Mn2Zn (I4/mmm, tetragonal) by r²SCAN -> largest atomic magnetic moment 3.72 Bohr magnetons, J_s 0.00 T, magnitude of the spin polarisation P at the Fermi energy 0.0 %, ferromagnetic stabilization energy relative to the lowest competing magnetic order -100 meV per magnetic atom
PtScZn (Cmcm, orthorhombic) by GGA-PBE -> formation energy per atom -0.9 eV/atom
F12Fe2Li3Pd (Cmm2, orthorhombic) by a test of r2SCAN+U's magnetic order (no splitting calculated) -> mean altermagnetic spin-splitting energy calculated with the HSE06 hybrid functional 0.000 eV
La3MnNO3Te (P4/nmm, tetragonal) by r²SCAN -> average volume per atom 19 A^3/atom
Ge2RhY (Pnma, orthorhombic) by r²SCAN -> density 7.76 g/cm3, cohesion energy 5.15 eV/atom, DOS at the Fermi level 0.17 per eV per atom
GeHfV (P4/nmm, tetragonal) by r²SCAN -> average volume per atom 16 A^3/atom
Ir4Os4Rh (I4/mmm, tetragonal) by GGA-PBE -> formation energy per atom 0.0 eV/atom
monoclinic Br6K2Sn by HSE06 -> calculated direct band gap 2.74 eV
B6Fe4O13 (P1, triclinic) by r2SCAN+U -> average volume per atom 11 A^3/atom
FeCrWO6 (P-421m) by PBE+U -> formation energy per atom -2.1 eV/atom
SrPt2Al2 (P4/nmm) by r²SCAN -> magnetization M 0.0 μB/atom
O3PbTa (Fd-3m, cubic) by GGA-PBE -> formation energy per atom -2.2 eV/atom